Calculated properties

According to RPBE on r2SCAN geometries, Cd on Al's site in RuAl in Pm-3m (remark: not checked against measurements) has a Cd impurity formation energy, referenced to bulk Cd and bulk Al of 3.02 eV. At the r2SCAN level, amorphous indium silicon oxide (In:Si = 5:1 in atomic ratio) with interstitial hydrogen (155-atom supercell, sample 3) (remark: a learned potential made the glass; not checked against measurements; the RPA puts such levels lower in energy) shows a charge transition level ε(+1/-1) below the CBM using the lowest-energy site of each charge state (-1 state restricted to the hydride) of -0.94 eV and a +1/-1 transition level depth below the conduction band edge, from the global-minimum site of each charge state of -0.60 eV. According to RPBE ΔSCF on r2SCAN+rVV10 geometries, a surface Ta atom (bonded to 5 N, and to O of the adsorbate; 0.4 Å below the adsorbate-free surface's top heavy atom) beside reacted SiMe3(OMe) (split into C3H9Si (on N) and CH3O (on Ta)) on bare cubic TaN(100), distorted (coverage 0.65 per nm²) (remark: its lab check passed, but had no case like this; the thin slab distorts; the surface is metastable, as it has a lower form; the slab is probably too thin, so it may be 0.4 eV off; its calibration, in a metal, may not carry over; other products may be lower) has an E_B(Ta 4f7/2) (E_F = 0, calibrated to one experimental line) of 24.06 eV. According to r2SCAN on r2SCAN+rVV10 geometries, a Zr atom (in C6H18N3Zr; bonded to 3 N, and to 2 O of the surface) of the adsorbed product of the step O-H* + Zr(NMe2)4 → O-Zr(NMe2)3* + HNMe2 on hydroxylated wurtzite ZnO(10-10) with 3.0 terminal OH, 3.0 bridging OH and 3.0 H₂O per nm² (surface coverage 0.75 nm⁻²) (remark: the product may have lower forms) has a Zr Bader charge (ground state) of 2.45 e, a Bader charge of Zr with the core hole (hole charge included) of 2.39 e and a gain in QTAIM electron population of the adsorbate due to the core hole (exaggerates the charge transfer) of 0.25. According to HSE06 on r2SCAN geometries, a Ga atom (bonded to 5 O; 2.92 Å from the defect) at an O vacancy holding one H (charge +1; as H on metal; the missing O was bonded to 2 Ga; nearest metals Ga at 1.8 Å, Ga at 2.4 Å, Zn at 2.7 Å, Ga at 2.9 Å and Zn at 3.0 Å) in amorphous In-Ga-Zn oxide (In:Ga:Zn = 1:4:1) (remark: such values missed their lab check; a learned potential made the glass) has a nuclear quadrupole coupling constant C_Q of ⁷¹Ga of -30.0 MHz. At the HSE06 level, the Al-Al pair (Al_{Si}–Al_{Si}) in hafnon (hafnium silicate) (charge -1, spin 1/2, about Cs symmetry, nucleus: Si with 4 O at 1.62 to 1.63 Å, 3.95 Å from the atom with the most spin) (remark: this charge is never the stable one; the isotropic part lacks core polarization) shows an A_iso(²⁹Si) of 1.12 MHz and a ²⁹Si anisotropic HFCC A_aniso (A∥ = A_iso + 2A_aniso) of -0.21 MHz. At the LDA level, Al,Mo-codoped polar orthorhombic HfO₂ (Pca2₁) with 12.5% Al and 6.25% Mo on the cation sites (fully relaxed (zero stress), one Hf₂₆Al₄Mo₂O₆₄ SQS realization, single ferroelectric domain, Voigt axes 1 ∥ long lattice vector and 3 ∥ P counted from fluorite) (remark: not checked against measurements) shows a piezoelectric coefficient e33 of -2.07 C/m2, a piezoelectric coefficient e31 of -2.74 C/m2, a piezoelectric coefficient e32 of -2.03 C/m2, a piezoelectric coefficient e15 of -0.52 C/m2 and a piezoelectric coefficient e24 of 0.60 C/m2. According to r2SCAN, Rh on the Ga site (Rh_{Ga}) in ordered Ga₀.₈₇₅Al₀.₁₂₅As in F-43m (ordered-alloy cell, site 4a, As coordination number 4, mean interatomic distance to these As atoms 2.46 Å) has a QTAIM charge of the Rh atom with the defect in the +2 charge state of -0.05 e, a QTAIM charge of the Rh atom with the defect in the +1 charge state of -0.06 e, a QTAIM charge of the Rh atom with the defect in the 0 charge state of -0.12 e, a QTAIM charge of the Rh atom with the defect in the -1 charge state of -0.14 e and a QTAIM charge of the Rh atom with the defect in the -2 charge state of -0.16 e. According to transition-state theory on PBEsol, an isolated Co adatom on Ru(0001) with 25% Ge in the top layer (remark: not checked against measurements; the added element's arrangement is assumed) has a per-path rate constant for hopping in the lowest-barrier direction at 25 °C of 1e+07 s⁻¹, a per-path rate constant for hopping in the lowest-barrier direction at 100 °C of 1.3e+08 s⁻¹, a per-path rate constant for hopping in the lowest-barrier direction at 250 °C of 2.4e+09 s⁻¹ and a per-path rate constant for hopping in the lowest-barrier direction at 400 °C of 1.2e+10 s⁻¹. According to r2SCAN on HSE06 geometries, F on O's site next to Sc on Zr's site in monoclinic ZrO2 in P21/c (charge +1, spin 1/2, on the O site with 3 Zr at a mean 2.09 Å, about C1 symmetry, nucleus: O with 3 Zr at 2.06 to 2.15 Å, 2.72 Å from the atom with the most spin) (remark: in a test radical the isotropic part was over 25% off the all-electron value) has a Fermi contact hyperfine coupling a_iso of ¹⁷O of -8.75 MHz and an axial component of the ¹⁷O hyperfine tensor, (A∥ − A_iso)/2 of -10.5 MHz. At the rev-vdW-DF2 level, an ordered monolayer of the amine C6H7N (R-NH2 → RNH2*, R = phenyl) on bare tetragonal SrTiO3(001), SrO-ended (4.95 molecules per nm², 3 per cell) (remark: protons moved, so the layer isn't quite the equation's product) shows a mean number of surface anchoring bonds of 1 per molecule and a mean d(N_mol–Sr_surf) of 2.77 Å. According to r2SCAN+rVV10 on rescaled r2SCAN geometries, P trapped at a vacancy of Rh in RhSi (rhodium silicide) in Pnma (remark: not checked against measurements; the lowest interstitial has a host atom off its site, which may take a high barrier to reach; in the undisturbed crystal it would dissolve less, bind to vacancies more strongly and perhaps move faster) has a log₁₀ c_v for 50% P trapping at 100 °C (c_v in vacancies per host atom) of -33.2, a log₁₀ c_v for 50% P trapping at 400 °C (c_v in vacancies per host atom) of -18.5 and a log₁₀ c_v for 50% P trapping at 800 °C (c_v in vacancies per host atom) of -11.6. According to RPBE//rev-vdW-DF2, HCOOH* → HCOO* + H* on Mo(321) precovered with 6.3 Br/nm² (slab cell with a surface area of 1.11 nm²) (remark: the reactant is unbound in this method, so this means little) has an E_a from the adsorbed reactant of 0.03 eV. According to PBEsol on r2SCAN geometries, La on Ti's site (0.6 Å outside the electrode's outer plane; nearest its centre are La at 0.0 Å, O at 2.2 Å and N at 2.3 Å) in a stack of monoclinic ZrO2(010) between TiN(001) electrodes with 5.5 more O per nm² (remark: atoms' shifts narrowly missed their lab check; one small model of the interface) has a defect-induced Ti 2p XPS binding energy shift in the initial-state approximation for the one atom of the lower-valued of 2 types located 3.4 Å from the center of the defect of -0.09 eV, a change in Ti 2p binding energy on introducing the defect (initial-state model, single atom, higher in value of 2 kinds of site 3.4 Å from the defect centre) of 0.00 eV and a defect-induced initial-state ΔE_B(O 1s) for one atom at a distance of 3.4 Å from the defect center of -0.13 eV. According to harmonic transition-state theory on rev-vdW-DF2, the reaction SiIOCH(CH3)2* → SiOCH(CH3)2* + I* on Si-terminated C49-TiSi2(021) (axes a < c < b) (remark: this method missed its lab check on barriers; the surface itself rearranges; no saddle, as the path falls straight to the products) has a log10(k_f/s⁻¹) at 200 °C of 12.6, a log10(k_f/s⁻¹) at 300 °C of 12.7, a log10(k_f/s⁻¹) at 400 °C of 12.7 and a 300 °C reverse rate constant per site at unit coverages, log10(k/s⁻¹) of 5.7. According to r2SCAN, Sn on the W site (Sn_{W}) in WN (tungsten mononitride) in Pm-3m (Δμ_i ≤ 0 and vacancy E_f ≥ 0 as the only bounds on the rich limits, no limits from other compounds) (remark: not checked against measurements) has a Sn impurity formation energy in the W-rich limit, referenced to bulk Sn of 4.16 eV and a Sn impurity formation energy in the N-rich limit, referenced to bulk Sn of 3.20 eV.